Calculated properties

Hf1 S4 Ti1 in P-3m1, trigonal, under biaxial strain of +3.6% in the (0001) plane by r2SCAN+D3(BJ) -> length of lattice vector a 3.650 angstrom, unit-cell edge length c 11.34 angstrom, crystal density 4.501 g/cm3, ⟨d_NN⟩ 2.509 angstrom, distance from hafnium to the closest atom in its first coordination shell 2.541 angstrom, largest Hf–ligand distance in the first coordination shell 2.541 angstrom
Al4 As1 Ga2 P5 in P3m1, trigonal by r²SCAN -> ε(0) 10.3
Au2 Mg1 Mn1 N2 Pt4 in I4/mmm, tetragonal by PBEsol+SOC (remark: not the ground state) -> DOS within ~0.2 eV of E_F 0.312 states/eV per atom, maximum atom-resolved spin moment 3.337 Bohr magnetons, magnitude of the largest atomic orbital magnetic moment 0.018 Bohr magnetons
NiAlGe in F-43m, +2.4% uniaxial strain along [110] by HSE -> average volume per atom 14.7 Å3/atom
HfTi2Au in P4/mmm by PET-OMat-S (machine-learned potential) (remark: without LO-TO splitting) -> highest optical phonon frequency at Γ 224 1/cm
As2 Ta1 in P6₂22, hexagonal, pressure: 10 GPa by HSE -> DOS within ~0.2 eV of E_F 0.402 states/eV per atom
WMo2S4Te2 in Cm, +1% uniaxial strain along [010] by r2SCAN+D3(BJ) -> computed lowest direct bandgap 1.408 eV
Ag2 Ge1 S1 Te2 in P3m1, trigonal by r²SCAN -> DOS within ~0.2 eV of E_F 0.614 states/eV per atom
Ir3 Nb1 in P6₃/mmc, hexagonal by r2SCAN+rVV10 (remark: doubtful: it includes the strain energy of another functional's geometry) -> E_f -0.65 eV atom⁻¹
Li8 Po1 Te3 in Pm-3m, cubic by PET-MAD-S 1.6 (machine-learned potential) -> arithmetic mean of the Voigt and Reuss shear moduli 17.94 GPa, VRH Young's modulus 43.74 GPa, maximum phonon frequency at Γ (simulation cell) 393.9 1/cm, Li₂Po–Li₂Te mixing energy (Fm-3m endmembers as reference) 1.516 meV per atom, Poisson's ratio (Voigt–Reuss–Hill average) 0.219, polycrystalline longitudinal elastic wave velocity v_l 3.611 km s⁻¹
Al1 Ga1 N2 in Pmn2₁, orthorhombic by GGA-PBEsol -> average volume per atom 10.9 Å3/atom
Ba1 Rh2 Sn1 in R-3m, rhombohedral, -1.5% strain applied along the [0001] axis by r²SCAN -> DOS within ~0.2 eV of E_F 0.664 states/eV per atom, average electron speed at the Fermi level 4.610 10⁵ m/s, E_strain 1.586 meV per atom, longitudinal stress in uniaxial tension (+) or compression (−) -1.291 GPa
Na7 O6 Ta1 in R3, rhombohedral by r²SCAN (remark: without LO-TO splitting) -> highest optical phonon frequency at Γ 680 1/cm
Cd4 Se3 Te1 in R-3m, rhombohedral by PET-MAD-S 1.6 (machine-learned potential) -> E_f -0.59 eV atom⁻¹
Bi2 Fe1 in Pnnm, orthorhombic by HSE (remark: doubtful: the cell isn't fully relaxed) -> net spin moment 0.87 μB per atom
Al3 Ge1 La1 in I4mm, tetragonal by GGA-PBEsol -> lowest q = 0 optical phonon frequency ν_opt (minus sign if imaginary) 107.5 1/cm, phonon-limited basal-plane resistivity at 300 K 25.96 μΩ cm, c-axis ρ_e-ph at 300 K 16.51 μΩ cm, e-ph coupling constant 0.422, electronic mean free path at T = 300 K 8.322 nm